Simulation summary

Calculations on Fe7Ni5 (Cmmm) with r2SCAN yield a magnetic moment per atom of 1.99 μB per atom.

Calculations on Sn15Zn16OsSb16P16 (No. 1) with r2SCAN+rVV10 yield a B_0 of 62 GPa.

Calculations on Ga20CuAg3S32 (No. 121) with HSE06 yield a magnetic moment per atom of 0.00 μB per atom.

Calculations on Pb3BaTe4 (No. 65) with HSE06 with spin-orbit coupling yield a calculated E_g of 0.47 eV.

With G0W0 from r2SCAN, we obtain for ordered GaAl2O5 (No. 58) a calculated direct–fundamental quasiparticle gap difference (G₀W₀, electron–hole interaction neglected) of 0.01 eV.

Calculations on Sc3Ir4Al (Pmmm) with r2SCAN yield a G-modulus of 96 GPa and a Young's modulus of elasticity of 247 GPa.

With r2SCAN, against HSE06's band edges, we obtain for interstitial Sc in LuAlO3 (Pnma) a donor transition level below the conduction band minimum of 1.41 eV, an energy of the defect's acceptor level (E_VBM = 0) of 6.34 eV and a depth of the deepest CTL from the closest band edge of 3.72 eV.

With HSE06, we obtain for OsAu8Cs8I15Br8 (No. 8) a calculated E_g (direct) of 0.64 eV.

With r2SCAN, we obtain for Nb7B4C4 (No. 71) an elongation of the Wulff shape of 1.02, a flatness of the equilibrium crystal habit of 1.405, a largest {hkl} Wulff area fraction of 62 %, a surface energy weighted by Wulff facet area fractions of 1.96 J m⁻², a formation energy of a 5 nm nanoparticle of -0.561 eV atom⁻¹ and a sphericity of the equilibrium crystal shape of 0.83.

With r2SCAN, we obtain for the (021) surface plane of Ta15Li16PO48 (No. 8) a surface energy of 0.59 J m⁻².

With r2SCAN, we obtain for Mn5Fe2 (C2/c) a G-modulus of 40 GPa and a Young's modulus of elasticity of 106 GPa.

Calculations on Pt5LaGe3 (No. 36) with PBEsol yield an atomic volume of 18.1 A^3/atom.

With r2SCAN, we obtain for TiMg4N4 (No. 2) a calculated density of 3.13 g/cm³, an energy above the lowest-energy combination of other phases of 34 meV atom⁻¹ and a cohesive energy of 4.58 eV atom⁻¹.

With r2SCANh, we obtain for Bi7Si8BO28 (No. 5) a calculated E_g of 3.63 eV.

With r2SCAN, against HSE06's band edges, we obtain for a Rb dopant on a Ca site in calcium zinc oxysulfide (CaZnOS) (No. 186) an energy of the defect's acceptor level (E_VBM = 0) of 0.65 eV, a depth of the deepest CTL from the closest band edge of 0.65 eV, a defect PL peak position of 2.70 eV and a classical carrier capture barrier ΔE_b of 2.64 eV.

With r2SCAN+rVV10, we obtain for NiAs-type NiTe (P63/mmc) a B_0 of 112 GPa. Experimentally, NiTe (P63/mmc) has a bulk modulus of 103 GPa.